We ran DFT (r2SCAN) on the O5TiW(010) surface (space group No. 8) (thickness t = 3.8 Å) and found that its E_surf is 0.56 J/m2.

We ran DFT-PBEsol on the (001) surface of Ca8PtIn2 (space group C2/m) (13.5 Å film) and found that its E_surf is 0.76 J/m2.

We ran PET-OMat-S (machine-learned potential) on the Al3Nb2(110) surface (space group No. 12) (thickness t = 9.7 Å) and found that its E_surf is 2.10 J/m2.

We ran hybrid DFT (HSE06) on the Cd3Mg2Se3Te2(11-20) surface (space group No. 160) (thickness t = 6.6 Å) and found that its E_surf is 0.33 J/m2.

When the InNb8(110) surface (space group No. 139) (thickness t = 13.9 Å) is calculated with hybrid DFT (HSE06) (remark: doubtful: it includes the strain energy of another functional's geometry), the E_surf is 2.69 J/m2.

When the GaPt5Zn4(101) surface (space group No. 123) (thickness t = 8.4 Å) is calculated with DFT-PBEsol, the E_surf is 1.79 J/m2.

When the Mo8Ta(110) surface (space group No. 139) (thickness t = 6.7 Å) is calculated with EAM (force field), the E_surf is 2.10 J/m2.

We ran r2SCAN+rVV10 on the CoPtZr4(100) surface (space group No. 97) (thickness t = 9.7 Å) and found that its E_surf is 2.14 J/m2.

We ran DFT (r2SCAN) on the GeLaRu2Si(100) surface (space group No. 107) (thickness t = 4.2 Å) and found that its E_surf is 1.96 J/m2.

When the AuBr4Fr5(100) surface (space group No. 139) (thickness t = 10.3 Å) is calculated with DFT-PBEsol, the E_surf is 0.17 J/m2.

When the (110) surface of ZrRuIn (space group Cmcm) (8.1 Å film) is calculated with WC (remark: doubtful: it includes the strain energy of another functional's geometry), the E_surf is 1.84 J/m2.

We ran PET-OMAD-S (machine-learned potential) on the (001) surface of NbRh (space group P2/m) (11.3 Å film) and found that its E_surf is 2.13 J/m2.